Simulation summary

P substituting for C (site 3 of 3) in Si6C5Ge (C222) (1 in 20) was studied in r2SCAN meta-GGA, where its lattice constant a equals 4.579 Å, its lattice constant b equals 13.80 Å, its lattice constant c equals 4.579 Å, its mean distance from the doped site to its 4 nearest neighbours equals 2.213 Å and its change in volume per atom equals 2.226 %. The (010) surface of ScPd6Ga2 (C2/m) (4.5 Å film) was studied in r2SCAN+SOC, where its work function equals 4.5 eV. Within HSE06 hybrid DFT, Be_Al (6-fold site) in Cu2Al3 (P-3m1) (1/18 substitution) is found to have a density of states within about 0.4 eV of the Fermi level of 0.216 states/eV per atom. HfTi2CrC4 (C2/m) was studied in GGA-PBEsol, where its net magnetic moment equals 0.1 μB/atom. Within r2SCAN meta-GGA, Co2Ni3 (C2/m) is found to have a density of states within about 0.4 eV of the Fermi level of 0.928 states/eV per atom, a spin polarisation near the Fermi level of -70.71 %, a shear modulus (Hill average) of 106.2 GPa, a Young's modulus (Hill average) of 274.0 GPa, a largest spin moment on one atom of 1.993 μB and a Poisson's ratio (Hill average) of 0.290. Experimentally, Co0.4Ni0.6 (alloy, Fm-3m) has a Young's modulus of 199.07 GPa (film, electrodeposited). Within GGA-PBEsol, the (010) surface of CsPbAs (R3m) (15.3 Å film) is found to have a computed band gap of 0.5 eV. A (110) slab of Y3Zn2Ga (approx. thickness 8 Å, In instead of the outermost Ga) was studied in GGA-PBEsol, where its mean distance to the nearest neighbour equals 3.002 Å, its height between the outermost atoms equals 5.447 Å and its distance from a replaced site to the nearest atom of the rest of the film equals 3.110 Å. Within GGA-PBEsol, V_In^{×} in Ba2LuInSe5 (P2_1) (simulation box of 36 atoms) (remark: doubtful: the moment doesn't fit the electron count, so bands are partly filled on this k-mesh) is found to have a net spin moment of the cell of 0.676 μB and a largest spin moment on one atom of 0.201 μB. Within r2SCAN meta-GGA, Ba2SrAlO (P4/mmm) is found to have an elastic constant C33 of 65.21 GPa, an elastic constant C44 of 25.57 GPa, a Poisson's ratio (Hill average) of 0.255, a longitudinal speed of sound in a polycrystal of 3.878 km/s, a transverse speed of sound in a polycrystal of 2.223 km/s and an elastic Debye temperature of 233.8 K. Within GGA-PBEsol, a (110) slab of LaScAgGa (approx. thickness 13 Å, Al instead of the outermost Ga) is found to have a mean distance to the nearest neighbour of 2.916 Å, a height between the outermost atoms of 10.74 Å and a distance from a replaced site to the nearest atom of the rest of the film of 3.013 Å. Sn_Hf (site 1 of 2) in Hf2CSe (R3m) (1/14 substitution) was studied in SevenNet-0 (machine-learned potential), where its substitution energy equals 3.8 eV. Within GGA-PBEsol, Ru_Si in chalcopyrite MgSiP2 (1/10 substitution) is found to have a computed widest gap near the Fermi level of 0.527 eV and a computed gap between filled and empty levels of 0.527 eV. Experimentally, undoped MgSiP2 (chalcopyrite, I-42d) has a band gap of 2.03 eV. O_i^{×} in BaIrRhO6 (P312) (simulation box of 27 atoms) was studied in TM, where its density of states within about 0.4 eV of the Fermi level equals 0.601 states/eV per atom. Within r2SCAN+SOC, V_Ti^{×} in Ti2MoRh9 (P4/mmm) (simulation box of 48 atoms) is found to have a density of states within about 0.4 eV of the Fermi level of 0.786 states/eV per atom. Within GGA-PBEsol, the (100) surface of Mn2Ga5 (P4/mbm) (13.0 Å film) is found to have a work function of 4.2 eV. Within r2SCAN meta-GGA, La_Ag^{×} in La2AgSi (P2_1/m) (simulation box of 32 atoms) is found to have a density of states within about 0.4 eV of the Fermi level of 0.885 states/eV per atom. Fe substituting for Ge in A15 Mo3Ge (Pm-3n) (1 in 8) was studied in r2SCAN meta-GGA (remark: doubtful), where its substitution energy equals 0.9 eV. Within HSE06 hybrid DFT, Si_Al (site 2 of 3) in Al2S3 (R-3) (1/16 substitution) is found to have a computed widest gap near the Fermi level of 1.898 eV, a computed gap between filled and empty levels of 0.458 eV, a net spin moment of the cell of 1 μB and a largest spin moment on one atom of 0.266 μB. Experimentally, undoped Al2S3 (P61) has a band gap of 4.1 eV. The (100) facet of Ga4NAs2Sb (I-42m) (13.8 Å thick film) was studied in DFT-LDA (remark: doubtful: it includes the strain energy of another functional's geometry), where its surface energy equals 1.1 J/m2. Ga_Li^{×} (site 1 of 2) in Cs2Li3GaO4 (Ibam) (40-atom cell, μi = μi(pure element)) was studied in HSE06 hybrid DFT (remark: doubtful: it includes the strain energy of another functional's geometry), where its formation energy equals 4.0 eV. InGaSSe2 (R3m) was studied in PET-OMat-S+D3(BJ) (machine-learned potential), where its lowest optical phonon at the zone centre (negative if imaginary) equals 33.77 cm⁻¹. The (001) surface of Cu3Nb2O8 (P-1) (11.5 Å film) was studied in HSE06 hybrid DFT (remark: not the ground state), where its electron affinity equals 5.7 eV. Ca4Al3GaO10 (Cm) was studied in N12-SX (remark: doubtful: it includes the strain energy of another functional's geometry), where its energy of mixing from Ca2Ga2O5 and Ca2Al2O5 in the Ima2 structure equals -4.910 meV/atom. Al_Ru^{×} in Hf2RuAl3 (R-3m) (simulation box of 24 atoms) was studied in r2SCAN meta-GGA, where its mean outward shift of the defect site's first shell of neighbours equals 0.068 Å and its largest shift of a host atom equals 0.072 Å.